According to HSE06, Y2GaCrO6 (P2_1/c) has a computed VBM–CBM gap of 4.53 eV.